RPBE//rev-vdW-DF2 predicts that PhEt adsorbed on Ru(10-15) (PhEt: ethylbenzene) (remark: the same calculation in rev-vdW-DF2 missed its lab check on binding energies) has a harmonic free energy of adsorption at 10 Pa (200 °C) of 0.60 eV, a harmonic free energy of adsorption at 10 Pa (300 °C) of 0.89 eV and a harmonic free energy of adsorption at 10 Pa (400 °C) of 1.18 eV.
rev-vdW-DF2 gives Al/Ni-terminated NiAl(110) with adsorbed cyclo-C(CH2CH3)CH2CH2CH2CH (remark: this method missed its lab check on binding energies) a harmonic free energy of adsorption at 10 Pa (200 °C) of 0.55 eV, a harmonic free energy of adsorption at 10 Pa (300 °C) of 0.81 eV and a harmonic free energy of adsorption at 10 Pa (400 °C) of 1.06 eV.
rev-vdW-DF2 gives SiH3Cl adsorbed on the Mo (111) facet (remark: this method missed its lab check on binding energies; some starts fell apart, so it may be short-lived) a harmonic free energy of adsorption at 10 Pa (200 °C) of -0.79 eV, a harmonic free energy of adsorption at 10 Pa (300 °C) of -0.55 eV and a harmonic free energy of adsorption at 10 Pa (400 °C) of -0.31 eV.
rev-vdW-DF2 predicts that H2O adsorbed on the Rh (111) facet (remark: this method missed its lab check on binding energies) has a harmonic free energy of adsorption at 10 Pa (200 °C) of 0.54 eV, a harmonic free energy of adsorption at 10 Pa (300 °C) of 0.75 eV and a harmonic free energy of adsorption at 10 Pa (400 °C) of 0.95 eV.
r2SCAN+rVV10//rev-vdW-DF2 predicts that surface-bound SiBr3N(CH3)2 on silicon-terminated NbSi2(10-12) (remark: the same calculation in rev-vdW-DF2 missed its lab check on binding energies) has a harmonic free energy of adsorption at 10 Pa (200 °C) of 0.64 eV, a harmonic free energy of adsorption at 10 Pa (300 °C) of 0.93 eV and a harmonic free energy of adsorption at 10 Pa (400 °C) of 1.21 eV.
rev-vdW-DF2 gives SiCl2F2 on Co/Si-terminated CoSi(100) (remark: this method missed its lab check on binding energies; an adsorbed state has a lower form, perhaps behind a barrier) a harmonic free energy of adsorption at 10 Pa (200 °C) of 0.73 eV, a harmonic free energy of adsorption at 10 Pa (300 °C) of 0.97 eV and a harmonic free energy of adsorption at 10 Pa (400 °C) of 1.21 eV.
optB88-vdW//rev-vdW-DF2 gives SiF(CH3)3 adsorbed on the Ir (111) facet (remark: the same calculation in rev-vdW-DF2 missed its lab check on binding energies) a harmonic free energy of adsorption at 10 Pa (200 °C) of 0.56 eV, a harmonic free energy of adsorption at 10 Pa (300 °C) of 0.78 eV and a harmonic free energy of adsorption at 10 Pa (400 °C) of 1.00 eV.
RPBE//rev-vdW-DF2 gives MoOBr adsorbed on Si-terminated Mo3Si(110) (remark: the same calculation in rev-vdW-DF2 missed its lab check on binding energies) a harmonic free energy of adsorption at 10 Pa (200 °C) of -2.50 eV, a harmonic free energy of adsorption at 10 Pa (300 °C) of -2.20 eV and a harmonic free energy of adsorption at 10 Pa (400 °C) of -1.91 eV.
optB88-vdW//rev-vdW-DF2 predicts that atomic Cl adsorbed on Si-terminated C54-TiSi2(111) (remark: the same calculation in rev-vdW-DF2 missed its lab check on binding energies) has a harmonic free energy of adsorption at 10 Pa (200 °C) of -2.27 eV, a harmonic free energy of adsorption at 10 Pa (300 °C) of -2.07 eV and a harmonic free energy of adsorption at 10 Pa (400 °C) of -1.87 eV.
optB88-vdW//rev-vdW-DF2 gives Al(CH3CH(CH2)CH3)Cl2 adsorbed on Al/Ir-terminated IrAl(110) (remark: the same calculation in rev-vdW-DF2 missed its lab check on binding energies) a harmonic free energy of adsorption at 10 Pa (200 °C) of -0.80 eV, a harmonic free energy of adsorption at 10 Pa (300 °C) of -0.51 eV and a harmonic free energy of adsorption at 10 Pa (400 °C) of -0.23 eV.
r2SCAN+rVV10//rev-vdW-DF2 gives TiBr3 adsorbed on Al-terminated Al3Ti(110) (remark: the same calculation in rev-vdW-DF2 missed its lab check on binding energies; may include the slab's own magnetism; the program warned about an electronic state) a harmonic free energy of adsorption at 10 Pa (200 °C) of -1.39 eV, a harmonic free energy of adsorption at 10 Pa (300 °C) of -1.11 eV and a harmonic free energy of adsorption at 10 Pa (400 °C) of -0.83 eV.
rev-vdW-DF2 gives adsorbed SiHI3 on the silicon-terminated (210) surface of TiSi (indexed with b < c < a) (remark: this method missed its lab check on binding energies; an adsorbate has partly split; some starts fell apart, so it may be short-lived) a harmonic free energy of adsorption at 10 Pa (200 °C) of -0.97 eV, a harmonic free energy of adsorption at 10 Pa (300 °C) of -0.71 eV and a harmonic free energy of adsorption at 10 Pa (400 °C) of -0.45 eV.